DFT results

Sr2AsCl (space group R-3m) by SevenNet-l3i5 (machine-learned potential) → C44 13.93 GPa, Poisson's ratio νH in the Hill approximation 0.313, polycrystalline longitudinal sound velocity 3.634 km s⁻¹, polycrystalline transverse sound velocity 1.895 km s⁻¹, Debye temperature (elastic) 199.1 K
Sr3PSb (space group Pmmn) by PBEsol → cell volume per atom 33 Å³ per atom
Ti2SSe3 (space group Pmm2) by LDA (remark: doubtful: it includes the strain energy of another functional's geometry) → E_f -1.0 eV/atom
V3GaN (space group Cmcm) by MACE-MPA-0 (machine-learned potential) → E_f -0.7 eV/atom
AlSc2InN4 (space group P2/m) by PBEsol (remark: doubtful) → mh* (harmonic average over directions) 0.460 mₑ
C6H4F8N2O6 (space group P-1), [100] axis strained uniaxially by -0.5% by HSE06+D3 → a 4.993 Å, lattice parameter b 6.344 Å, c-axis length 8.986 Å, crystallographic density Dx 2.096 g/cc, ⟨dNN⟩ 1.260 Å, min. O–1NN distance 1.199 Å
SnC2N2Se2 (space group P-1) by DD-r2SCANH → theoretical direct band gap 3.380 eV
2H-NbS2 (space group P63/mmc), -0.75% uniaxial strain along [1-100] by rev-vdW-DF2 → cell volume per atom 19 Å³ per atom